Calculated properties

formula; symmetry; system; functional; remark; result
rocksalt TiN; -; under biaxial strain of +2.25% in the (001) plane; optB86b-vdW; without LO-TO splitting; highest Γ-point phonon frequency 546 cm^-1
Ga2 In1 Lu1 O6; P-3m1; (0001)-plane biaxial strain: -3%, cell clamped out of plane; GGA-PBEsol; -; "mean nearest-neighbour distance 1.954 angstrom; minimum first-shell distance around Lu 2.151 angstrom; distance from lutetium to the furthest atom in its first coordination sphere 2.151 angstrom"
Cs2 Cu1 F12 Mn3; R-3m; -; PBE+U; -; net spin moment 0.67 μB/atom
As3 Ga2 In1; Imm2; pressure: 1 GPa; GGA-PBEsol; -; "unit cell dimension a 4.076 angstrom; cell length b 12.23 angstrom; lattice parameter c 5.777 angstrom; density 5.522 g cm⁻³; mean nearest-neighbour distance 2.464 angstrom"
Pb1 Si6 Sn1; R3m; -; DFT-LDA; -; volume 23.1 Å³/atom
La3 O6 Sc1; R3; under biaxial strain of +0.8% in the (0001) plane; GGA-PBEsol; -; calculated VBM–CBM gap 3.63 eV
Ge1 Si4 Sn1; P3m1; under uniaxial strain of +1.5% in the [1-100] direction; r²SCAN; -; "energy difference ΔE with respect to the unstrained lattice 2.204 meV atom⁻¹; uniaxial stress (tension positive) 2.060 GPa"
Mg1 P2 Te6 Ti1; C2; -; PBE+D3(BJ); not the ground state; formation energy -0.25 eV atom⁻¹
Ag4 Li2 O3; P-3m1; pressure: 2 GPa; GGA-PBEsol; -; volume 12.2 Å³/atom
Cu2HgSiSe4; I-4; at 2 GPa; GGA-PBEsol; -; relative change in volume ΔV/V_0 -2.647 %
GeSi2C3; Cm; -; optB88-vdW; -; average DOS within approximately ±0.4 eV of the Fermi level 0.192 states/eV per atom
ordered Ga0.5Al0.5BN2; Cm; -; GGA-PBEsol; -; formation energy -0.88 eV atom⁻¹
Sb2 Te3; -; ultrathin sheet; HSE06@PBE; -; calculated minimum direct band gap 1.137 eV
ScSbSe3; R3m; -; PBE+D3(BJ); -; "density 5.428 g cm⁻³; mean nearest-neighbour distance 2.714 angstrom; unit cell dimension a 3.910 angstrom; lattice parameter c 27.98 angstrom; avg. NN distance at the Sc site (6 neighbors) 2.720 angstrom"
Al2 Ba1 O6 Ti1; P4/mmm; -; HSE; -; calculated minimum direct band gap 1.676 eV
I6 Pb1 Rb2 Sn1; P4/mmm; -; GGA-PBEsol; -; volume 47.4 Å³/atom
chalcopyrite LiInTe2; -; -; PET-OMat-S (machine-learned potential); -; volume 34.1 Å³/atom
ordered Ga0.5Al0.5As0.5Sb0.5; P3m1; -; HSEsol; -; calculated VBM–CBM gap 0.00 eV
Pb4 Se7 Sn3; R-3m; under biaxial strain of -2% in the (0001) plane; DFT-LDA; -; volume 26.3 Å³/atom
Co1 Ni3 Si8; Cmmm; under biaxial strain of -0.5% in the (001) plane; WC; -; "average DOS within approximately ±0.4 eV of the Fermi level 0.196 states/eV per atom; energy difference ΔE with respect to the unstrained lattice 0.605 meV atom⁻¹; mean in-plane stress (negative in compression) -1.595 GPa"
Al3 Co1 Ni3 Pt1; Pm; -; GGA-PBEsol; -; formation energy -0.56 eV atom⁻¹
Ag1 Co1 Cs2 F6; Fm-3m; -; GGA-PBEsol; -; volume 16.4 Å³/atom
PbO; -; sheet, +0.5% uniaxial strain along a shortest lattice vector; PBE+D3(BJ); -; IP 4.76 eV
VNCl; Cmmm; at 6 GPa; optB86b-vdW; -; "average DOS within approximately ±0.2 eV of the Fermi level 0.396 states/eV per atom; spin polarization near the Fermi level 50.56 %; largest on-site spin moment 0.824 Bohr magnetons"
ordered Cd0.8Zn0.2S0.6Se0.4; R3m; -; mBJ; -; average electron effective mass 0.22 m₀
L12 Ni3Si; -; -; r²SCAN; -; lowest zone-centre optic mode frequency (negative when imaginary) 211.6 cm^-1
Cu1 H6 Mg1 Sn2; Amm2; -; PW91; -; calculated VBM–CBM gap 0.00 eV
Re1 S2 Ta1 Te2; P3m1; under biaxial strain of +1.5% in the (0001) plane; DFT-LDA; -; average DOS within approximately ±0.2 eV of the Fermi level 0.834 states/eV per atom
ordered WS0.25Se1.75; P3m1; under uniaxial strain of -3% in the [11-20] direction; DFT-LDA; doubtful; average electron effective mass 0.45 m₀
ordered Ge0.5Si0.5O2; P21; -; MACE-MPA-0+D3(BJ) (machine-learned potential); -; volume 15.5 Å³/atom
TaSiC2; P3m1; -; GGA-PBE; doubtful: it includes the strain energy of another functional's geometry; formation energy 0.00 eV atom⁻¹
ordered Cd0.75Zn0.25Se0.5Te0.5; Cm; under uniaxial strain of -1% in the [001] direction; Stillinger-Weber (force field); -; "energy difference ΔE with respect to the unstrained lattice 0.612 meV atom⁻¹; uniaxial stress (tension positive) -0.661 GPa"